Ru4GeSi3 in R3, +1% biaxial strain in the (0001) plane | GGA-PBEsol | strain normal to the (0001) plane -0.648 %
rhombohedral MgCd3Hg3Te7 in R3m, rhombohedral, ε_biax = +1% in the (0001) plane | GGA-PBEsol | strain normal to the (0001) plane -0.842 %
rhombohedral In2PSb in R-3m, rhombohedral, ε_biax = +3% in the (0001) plane | GGA-PBEsol | strain normal to the (0001) plane -3.255 %
rhombohedral KNbO3 in R3m, +0.8% biaxial strain in the (0001) plane | GGA-PBE | strain normal to the (0001) plane -0.346 %
trigonal MnCoNi in P3m1, trigonal, ε_biax = -1.5% in the (0001) plane | GGA-PBEsol | strain normal to the (0001) plane 0.637 %
trigonal Ga8Se7S in P3m1, trigonal, ε_biax = -0.5% in the (0001) plane | PBE+D3(BJ) | strain normal to the (0001) plane 0.315 %
Fe4GeSi3 in R3, +2% biaxial strain in the (0001) plane | GGA-PBE | strain normal to the (0001) plane -1.252 %
CsBiF6 in R-3, -0.5% biaxial strain in the (0001) plane | GGA-PBE | strain normal to the (0001) plane 0.234 %
A-type La2O3, ε_biax = -2% in the (0001) plane | GGA-PBEsol | strain normal to the (0001) plane 2.567 %
MoReS2Se2 in P-6m2, +0.5% biaxial strain in the (0001) plane | r²SCAN+D3(BJ) | strain normal to the (0001) plane -0.432 %
trigonal Ga6AsN5 in P31m, trigonal, ε_biax = +1.2% in the (0001) plane | GGA-PBEsol | strain normal to the (0001) plane -0.585 %
rhombohedral Mg2GeSiO6 in R3, rhombohedral, ε_biax = -1% in the (0001) plane | GGA-PBEsol | strain normal to the (0001) plane 0.516 %
trigonal VHfTaC3 in P3m1, trigonal, ε_biax = +1.5% in the (0001) plane | GGA-PBE | strain normal to the (0001) plane -0.883 %
Ba2CuO2Cl in R-3m, +1% biaxial strain in the (0001) plane | GGA-PBEsol | strain normal to the (0001) plane -1.020 %
Ge2Si9C in P3m1, +1.6% biaxial strain in the (0001) plane | GGA-PBEsol | strain normal to the (0001) plane -0.570 %
trigonal ScGe2SbTe5 in P3m1, trigonal, ε_biax = +3% in the (0001) plane | rev-vdW-DF2 | strain normal to the (0001) plane -2.424 %